Task: estimate the rev-vdW-DF2 result for cyclo[CH(CH3)CH2N(CH3)2SiO]* → SiOCH(CH2N(CH3)2)(CH3)* on Ni(111) (remark: this method missed its lab check; the surface itself rearranges; further bonds break past the saddle).
Answer: energy barrier for the surface reaction from the adsorbed initial state 2.51 eV

Q: What does r2SCAN+rVV10 give for a C atom (in a molecule with no bond to the surface; bonded to O and Co; one of 2 alike) of intact adsorbed CoCp(CO)2 on amorphous InGaZnO4 with 6.9 OH groups/nm² (coverage 0.86 × 10¹⁴ cm⁻²) (remark: one small patch, and a learned potential made the glass; the surface is metastable, as it has a lower form)?
A: The C–O bond length is 1.15 Å, the C–Co bond length is 1.72 Å and the height above the topmost non-hydrogen atom of the adsorbate-free surface is 0.8 Å.

Task: estimate the harmonic transition-state theory on optB88-vdW//rev-vdW-DF2 result for the elementary step Al(CH3)3* → Al(CH3)2* + CH3* over the Al termination of Al3Ta(110) in the presence of preadsorbed iodine (5.7 atoms/nm²) (in-plane cell area 1.4 nm²) (remark: the same calculation in rev-vdW-DF2 missed its lab check on clean surfaces' barriers; any barrier to entering the layer is left out; only an estimate, as no saddle converged).
Answer: decadic logarithm of the reactive sticking coefficient at 300 °C in the absence of blocking by the layer -2.5

Task: estimate the HSE06 on r2SCAN geometries result for an In atom (bonded to 5 O; to 6 O without the defect; 2.81 Å from the defect) at interstitial H (charge +1; as a hydroxyl; nearest metals Zn at 2.5 Å, Zn at 2.5 Å, Zn at 2.7 Å, Zn at 2.7 Å and In at 2.8 Å) in amorphous indium-zinc oxide (1:2 In:Zn) (remark: such values missed their lab check, which had only other elements; a learned potential made the glass; the sign means little, as η is near 1).
Answer: indium-115 quadrupolar coupling C_Q 317 MHz

Task: estimate the HSE06-D3(BJ)//r2SCAN+rVV10 result for the ligand transfer O* + SOF2 → O-SOF* + F*, which hands F to a top In atom (originally bonded to 5 O) on (111)-oriented bixbyite In2O3 with a clean surface (surface area of 1.78 nm² per cell) (remark: not checked against measurements; a halogen has also taken the site of a surface O).
Answer: product energy relative to the isolated reactants, at the most favourable site found -2.17 eV

Task: estimate the r2SCAN+rVV10 result for the band of the skeletal bend at CH bonded to two C and Ir (mixed with the rock of CH2 bonded to two C; the highest in wavenumber of 4 such; one mode per cell) at the reacting site after the step O-H* + Ir(MeCp)(chd) → O-Ir(chd)* + MeCpH (chd = 1,3-cyclohexadiene) on α-cristobalite SiO2(101) slab bearing 4.9 single silanols (≡Si-OH) per square nanometer of surface (in-plane cell area of 1.6 nm²) (remark: not checked against measurements; the product may have lower forms).
Answer: infrared intensity per cell for polarization perpendicular to the surface 0.4 km/mol

Q: What does LAK on r2SCAN geometries give for an O atom (neighbours Ga at 2.01 Å (which has 4 O), In at 2.17 Å (5 O), In at 2.19 Å (6 O), In at 2.22 Å (5 O); 1.63 Å from the defect) at an O vacancy (charge +2; the missing O was bonded to 4 In; nearest metals In at 2.1 Å, In at 2.2 Å, In at 2.2 Å, In at 2.2 Å and Ga at 3.4 Å) in amorphous indium-gallium oxide (1:1 In:Ga) (remark: such values missed their lab check; a learned potential made the glass)?
A: The ¹⁷O quadrupolar coupling constant C_Q is 2.07 MHz and the EFG tensor asymmetry is 0.30.

Q: What does r2SCAN+rVV10 on rescaled r2SCAN geometries give for chlorine trapped by the palladium vacancy in palladium silicide in P-62m (lowest inequivalent Pd site, Cl nearest neighbours: 6 Pd, 5 Si, host Si off lattice sites, including creation of the vacancy, HCl as Cl source (H2 given off), removed Pd relative to pure Pd) (remark: not checked against measurements)?
A: The solution energy without ZPE correction is 3.33 eV and the ZPE-corrected solution energy (ZPE from r2SCAN) is 3.32 eV.

Task: estimate the r2SCAN-D4//ωB97X-D3(BJ) result for the protonolysis reaction Sn(CH3)(NH2)3(g) + NH3(g) → Sn(NH2)4(g) + CH4(g).
Answer: ΔH_rxn at 298 K -26.5 kJ mol⁻¹

Task: estimate the HISS result for O-deficient site (V_O) with added S close to the a-HfO2/a-In3GaZn2O8 interface (0.1 Å from interface 1 on the amorphous HfO2 side) (remark: one site in one model; a lower state of another sort isn't counted; a lower structure may be missing; includes a wider rearrangement of the stack; not checked against measurements).
Answer: passivation energy E_pass (orthorhombic S8 reference, negative = exothermic) at midgap Fermi level of amorphous In3GaZn2O8 0.15 eV and ΔE_rxn for passivation from H2S releasing H2 (exothermic negative), at mid-gap EF of amorphous In3GaZn2O8 0.64 eV

Q: What does r2SCAN give for an O atom (bonded to 1 In and 2 Ga; 2.30 Å from the defect) at interstitial H (charge -1; as a hydroxyl; nearest metals Ga at 2.5 Å, In at 2.6 Å, In at 2.6 Å, Ga at 2.6 Å and In at 3.1 Å) in amorphous indium gallium zinc oxide with an atomic ratio of In:Ga:Zn = 3:1:1 (remark: such values missed their lab check; a learned potential made the glass; metals trap two of the electrons, and in HSE06 such forms are almost never as stable as charge +1)?
A: The ¹⁷O quadrupolar coupling constant C_Q is 6.65 MHz and the EFG tensor asymmetry is 0.29.

Task: estimate the r2SCAN+rVV10 result for the reaction AsH2* → AsH* + H* (decomposition of an adsorbed fragment; the group's H moves to a surface P atom that is three or more bonds from its site, and its As atom bonds to a surface P atom that is three or more bonds from its site) at two bonded surface atoms (Ga-AsH2 and P-H) on otherwise uncovered GaP(110) (in-plane supercell area of 1.25 nm²) (remark: its k-points omit Γ, so the gap may be too wide).
Answer: pre-reaction HOMO level of the slab relative to E_vac -5.77 eV and position of the initial slab's lowest empty electronic state relative to E_vac -3.88 eV